- GaY5N6 in No. 10, in the unit cell of Sc5GaN6: HSE theoretical band gap 0.82 eV
- Co2BaF6 in No. 162, uniaxial strain ∥ [11-20]: +1.6%: r2SCAN0 theoretical band gap 6.41 eV